Calculated properties

When AlHF$_2$(ads) → AlF$_2$(ads) + H(ads) on the Mo(110) surface is calculated with optB88-vdW//rev-vdW-DF2 (remark: the same calculation in rev-vdW-DF2 missed its lab check), the E$_{TS}$ relative to the gas-phase reactant is -2.36 eV. When O$_2$* dissociation to 2 O* on Rh(111) pre-covered with 9.9 O atoms/nm² (1.01 nm² cell) is calculated with r²SCAN+rVV10//rev-vdW-DF2 (remark: the same calculation in rev-vdW-DF2 missed its lab check on clean surfaces' barriers; the layer rearranges into a higher form than its reference, and a lower one may exist; the search may have missed a lower arrangement of the layer; any barrier to entering the layer is left out; the slab's lower magnetic state isn't used), the E$_{TS}$ relative to the gas-phase reactant is 0.33 eV.